Simulation summary

1. Ca$_2$Pd$_4$AlSi$_3$ (P-4m2, tetragonal): r2SCAN 3d-projected local density of states at the Fermi level per eV per calcium atom 0.45, 4d-projected local density of states at the Fermi level per eV per palladium atom 0.27, 3p-projected local density of states at the Fermi level per eV per aluminum atom 0.51, 3p-projected local density of states at the Fermi level per eV per silicon atom 0.57
2. Sr2NiIrAl4 (Amm2): r2SCAN lightness (L*) 74, a* 4, color parameter b* 11, CIELAB chroma C* 12
3. Cs$_2$PuB$_2$O$_7$ (C2/c, monoclinic): r²SCAN+U enthalpy of formation -2.62 eV/atom
4. YbCu$_4$Al$_8$ (I4/mmm, tetragonal): r2SCAN ⟨V$_{Bader}$⟩(Yb) 15.7 Å^3, ⟨V$_{Bader}$⟩(Cu) 18.5 Å^3, ⟨V$_{Bader}$⟩(Al) 13.0 Å^3
5. HfNiAu (I4mm, tetragonal): r2SCAN shear modulus 63.9 GPa, elastic modulus 171 GPa, Poisson's coefficient ν 0.34, crystal density 14.9 g/cm3, bulk modulus under hydrostatic loading 174 GPa, universal anisotropic index 0.84
6. Ca$_6$Ag$_2$S (P2$_1$/c, monoclinic): r2SCAN resistivity × MFP, worst axis 34.0 ×10⁻¹⁶ Ω m²
7. Cr2C (Pbcn): r2SCAN calculated VBM–CBM gap 0.00 eV
8. K2PmPuO6 (Fm-3m): r2SCAN net moment of the non-4f electrons 0.00 μB per formula unit
9. Y$_2$WMoC$_3$ (Cm, monoclinic): r2SCAN interband contribution to ε$_2$ at 3 eV 12, interband contribution to ε$_2$ at 5 eV 8.7
10. Ni2Pd6Zn (Fmmm): r2SCAN plasma energy 5.50 eV, rms band velocity at the Fermi level 4.48 ×10⁵ m/s, product of electrical resistivity ρ and carrier mean free path λ 9.34 ×10⁻¹⁶ Ω m², ω$_p$,min 5.14 eV, ω$_p$,max 5.78 eV, figure of merit ρλ along the optimal transport axis 8.13 ×10⁻¹⁶ Ω m²
11. C$_6$H$_8$BaN$_6$O$_8$ (P-1, triclinic): r²SCAN+rVV10 hole effective mass at 5° from the a axis 17 m0, effective hole mass along a direction tilted 16° from the c axis 28 m0
12. Sc$_5$ZrAl$_2$ (Pbam, orthorhombic): r2SCAN DOS at the Fermi level 0.94 per eV per atom
13. Sc3RhInAl2Ge2 (Amm2): r2SCAN interband contribution to ε$_2$ at 0.5 eV 18, interband contribution to ε$_2$ at 0.75 eV 10, interband contribution to ε$_2$ at 1 eV 19, interband contribution to ε$_2$ at 1.25 eV 21, interband contribution to ε$_2$ at 1.5 eV 21, interband contribution to ε$_2$ at 2 eV 19
14. NaLiPbF$_6$ (P-31c, trigonal): r2SCAN elastic modulus c$_{11}$ 69.6 GPa, elastic modulus c$_{12}$ 31.3 GPa, elastic modulus c$_{13}$ 23.1 GPa, elastic modulus c$_{33}$ 38.1 GPa, elastic modulus c$_{44}$ 21.4 GPa, elastic modulus c$_{15}$ 4.2 GPa
15. Eu$_2$BN$_2$I (R-3m, rhombohedral): r2SCAN ΔE$_{hull}$ 12 meV atom⁻¹, E$_{coh}$ per atom 5.03 eV/atom, crystal density 5.83 g/cm3, DFT+SOC formation energy -1.458 eV/atom [expt.: Eu2BN2I (monoclinic): density = 5.57 g/cm³ (X-ray density from lattice parameters)]
16. Zr$_4$N$_3$ (C2/m, monoclinic): r2SCAN elastic modulus c$_{11}$ 377 GPa, elastic modulus c$_{12}$ 92.4 GPa, elastic modulus c$_{13}$ 159 GPa, elastic modulus c$_{22}$ 415 GPa, elastic modulus c$_{23}$ 128 GPa, elastic modulus c$_{33}$ 349 GPa